Calculated properties

Q: What does PBEsol give for GaAlAsSb in R3m?
A: The hole conductivity effective mass (directional harmonic mean) is 0.109 m_e, the G_Hill is 34.84 GPa, the aggregate Young's modulus Y (VRH) is 87.80 GPa, the c11 is 114.5 GPa and the c12 is 37.84 GPa.

Task: estimate the LDA result for a (110)-oriented surface of rutile TiO2 (6.4 Å thick film).
Answer: average distance from each atom to its closest neighbor 1.837 Å, geometric slab thickness excluding atomic radii 5.932 Å and minimum atomic pair distance r_min 1.764 Å

Q: What does PBE give for the V(Ba) (q = 0) defect in monoclinic BaPd2As2 in P2/m (pure-element reservoirs, 30-atom supercell) (remark: doubtful: it includes the strain energy of another functional's geometry)?
A: The defect formation energy is 3.28 eV.

Q: What does PBE give for orthorhombic Co3Ni2Si10 in Immm?
A: The formation energy is -0.44 eV/atom.

Task: estimate the PBE result for the Cd(S) (q = 0) defect in tetragonal CdZnS2 in P-4m2 (cell size N_atoms = 32).
Answer: computed largest energy gap near the Fermi level 1.256 eV and computed gap between the highest occupied and lowest unoccupied levels 0.357 eV

Q: What does PBEsol give for a (001)-oriented surface of monoclinic Ag2CO3 in P2_1/m (4.9 Å thick film)?
A: The ionization energy is 5.81 eV.

Task: estimate the LDA result for hexagonal InGaSe2 in P6_3mc.
Answer: computed direct band gap 0.196 eV

Q: What does HSE06 give for tetragonal BaSr2Ti3O9 in P4/mmm?
A: The computed largest energy gap near the Fermi level is 3.240 eV and the computed gap between the highest occupied and lowest unoccupied levels is 3.240 eV.

Q: What does r2SCAN give for HfZrH4 in C2/m?
A: The mean density of states in a window of roughly ±0.2 eV centred on EF is 0.178 states/eV per atom.

Task: estimate the optB88-vdW result for the V(Ti) (q = 0) defect (site 1 of 3) in triclinic HfZr2Ti3N6 in P1 (pure-element reservoirs, 36-atom supercell) (remark: doubtful: it includes the strain energy of another functional's geometry).
Answer: defect formation energy 2.91 eV

Task: estimate the LDA result for rhombohedral NiSnAs2 in R3m (remark: doubtful: it includes the strain energy of another functional's geometry).
Answer: formation energy 0.09 eV/atom

Task: estimate the HSE06@PBE result for a (001)-oriented surface of monoclinic Ba2ZnO3 in C2/c (18.7 Å thick film).
Answer: conduction band minimum below the vacuum level 1.40 eV

Task: estimate the PET-OMat-S (machine-learned potential) result for a (100)-oriented surface of orthorhombic Sr2CuO3 in Immm (3.6 Å thick film).
Answer: surface energy γ 0.81 J/m2

Q: What does PBEsol give for Au2ZnSnTe4 in I-42m?
A: The a is 6.281 Å and the lattice parameter c is 12.53 Å.

Q: What does PBEsol give for a (111)-oriented surface of L12 ScAl3 (9.4 Å thick film)?
A: The electron work function is 4.34 eV.

Q: What does LDA give for Mg substituting for Na (6-fold site) in Na2FeO4 in Cmcm (8.33% Mg)?
A: The net spin magnetization integrated over the cell is 11 μ_B and the highest spin magnetic moment among all atomic sites is 1.257 μ_B.

Q: What does PBEsol give for a (010)-oriented surface of monoclinic PdNiGeSi in P2_1/m (6.9 Å thick film)?
A: The mean density of states in a window of roughly ±0.2 eV centred on EF is 0.415 states/eV per atom.

Task: estimate the PBE+D3(BJ) result for the S(Mo) (q = 0) defect in trigonal TiMoS3Se in P3m1 (cell size N_atoms = 24) (remark: doubtful).
Answer: mean density of states in a window of roughly ±0.4 eV centred on EF 0.469 states/eV per atom

Q: What does r2SCAN give for tetragonal Si5C in I-4m2?
A: The formation energy is 0.23 eV/atom.

Q: What does PBEsol give for a free-standing 2D crystal of Mn2AsPS6 (remark: doubtful)?
A: The ionization energy is 4.87 eV.

Q: What does PBE give for monoclinic CaGe2Sn3O6 in Cm?
A: The atomic volume is 18.3 Å3/atom.

Q: What does PBE give for monoclinic Mg2Cd2Zn3HgTe8 in Cm?
A: The atomic volume is 33.2 Å3/atom.

Task: estimate the PBE result for a (11-20) thin film of Al4PAs2Sb (thickness ≈ 8 Å, indices referred to the ordered cell).
Answer: conduction band minimum below the vacuum level 4.20 eV

Q: What does PBE give for a (010)-oriented surface of orthorhombic CoCuSi2 in Pmc2_1 (5.8 Å thick film)?
A: The electron work function is 4.04 eV.